| Formula | Case | Functional | Remark | Result |
|---|---|---|---|---|
| SiH2OCH(CH2N(CH3)2)(CH3) adsorbed on Si-terminated NiSi2(111) | - | rev-vdW-DF2 | - | shortest bond from adsorbate N to surface Si 2.17 Å; shortest bond from adsorbate Si to surface Si 2.35 Å; C-C bond length within the adsorbate 1.52 Å; longest C-N bond length within the adsorbate 1.50 Å; C-O bond length within the adsorbate 1.43 Å; O-Si bond length within the adsorbate 1.68 Å |
| entrance-channel complex of the gas-phase Al(CH3)2Cl + HCOOH → Al(HCOO)(CH3)Cl + CH4 protolysis | in the singlet electronic state | PBE0-D3(BJ)//ωB97X-D3(BJ) | not checked against measurements | enthalpy at 298 K relative to the separated reactants -114.3 kJ/mol |
| wurtzite GaN co-doped with Li (8.33% of cation sites) and P (8.33% of cation sites) | zero stress, one Ga40Li4P4N48 special quasirandom structure (SQS) | r²SCAN+rVV10 | not checked against measurements | longitudinal sound speed along c at open circuit 7.59 km/s |
| bare Cu(111) | reaction RuO4 → RuO4* (between the inhibitors) at a full inhibitor layer of aniline (bound by aniline → C6H6N* + ½ H2; 5.4 per nm²), less one molecule per cell,, 1.48 nm² cell, gas at 10 Pa | transition-state theory on rev-vdW-DF2//r²SCAN+rVV10 | not checked against measurements; from a constrained structure, not a true saddle; the adsorbed precursor is ionized, so this holds only at about one per cell; the top may be a constrained point on the way into the layer; with estimated vibrations | Arrhenius activation energy of the reaction from the adsorbed state (250 °C) 1.14 eV; log10 of the rate constant of the reaction from the adsorbed state in s⁻¹ (250 °C) 1.1 |
| the gas-phase dissociative ionization e⁻ + MoCl5(SH) → MoCl4(SH)⁺ (as loosely held pieces) + Cl + 2 e⁻ | - | ωB97M-V//ωB97X-D3(BJ) | not checked against measurements | thermochemical threshold energy at 0 K 9.13 eV |
| amorphous InGaO_x (In/Ga = 1/1) | Ga atom (bonded to 4 O; 3.54 Å from the defect) at an O vacancy (charge +2; the missing O was bonded to 2 In and 1 Ga; nearest metals Ga at 2.5 Å, In at 2.5 Å, In at 2.6 Å, Ga at 2.7 Å and In at 3.4 Å) | HSE06 on r²SCAN geometries | such values missed their lab check; a learned potential made the glass | quadrupole coupling C_Q of ⁷¹Ga 21.1 MHz |
| clean Mo(110) | reaction Mo(CO)6 → Mo(CO)5* + CO* at a full inhibitor layer of trimethylamine (bound by NMe3 → C3H8N* + ½ H2; 3.3 per nm²), supercell area 1.54 nm², p_gas = 10 Pa | transition-state theory on r²SCAN+rVV10 | not checked against measurements; from a constrained structure, not a true saddle; the rate leaves out the wait in a deeper state, so may be far too fast; the top may be a constrained point on the way into the layer; with estimated vibrations | log10 of the net rate per site in s⁻¹, ignoring competing reactions (150 °C) 4.1; log10 of the net rate per site in s⁻¹, ignoring competing reactions (250 °C) 3.6; log10 of the net rate per site in s⁻¹, ignoring competing reactions (350 °C) 2.9 |
| gaseous AsH2I | name: iodoarsine | ωB97X-D3(BJ) | - | harmonic wavenumber (mode 1 of 6 in ascending order) 266 cm-1; harmonic wavenumber (mode 2 of 6 in ascending order) 708 cm-1; harmonic wavenumber (mode 3 of 6 in ascending order) 716 cm-1; harmonic wavenumber (mode 4 of 6 in ascending order) 1019 cm-1; harmonic wavenumber (mode 5 of 6 in ascending order) 2258 cm-1; harmonic wavenumber (mode 6 of 6 in ascending order) 2266 cm-1 |
| gas-phase reaction VCl4 → VCl3 + Cl | - | PBE0-D3(BJ) | - | bond dissociation enthalpy at 298 K 293.9 kJ/mol; reaction entropy at 298 K and 1 bar 143 J/(mol K) |
| the gas-phase dissociation Zr(MeCp)2Me(OMe)⁺ → Zr(MeCp)Me(OMe)⁺ + MeCp | - | ωB97M-V//ωB97X-D3(BJ) | not checked against measurements | dissociation energy at 0 K 2.31 eV |
| isolated neutral Ar–Co diatomic system | lowest potential curve found, separated-atom asymptote set to zero | scalar-relativistic ωB97M-V | not checked against measurements | interaction energy (0.2 Å apart) 9217.2 eV; interaction energy (0.25 Å apart) 5756.8 eV; interaction energy (0.3 Å apart) 3742.2 eV; interaction energy (0.35 Å apart) 2506.1 eV; interaction energy (0.4 Å apart) 1741.5 eV; interaction energy (0.45 Å apart) 1256.5 eV |
| fourth intermediate in the aqueous cleavage of the Si-N bond of Si(OSiH3)2(NH2)-NHSiH3 (a cluster model of silicon oxynitride) by water (helped by H3PO4) | 3 further explicit waters, etchant at 1 mol/L, associative path; at this point: adduct | B3LYP-D4/C-PCM | - | Si-N distance (bond to the leaving group) 1.971 Å |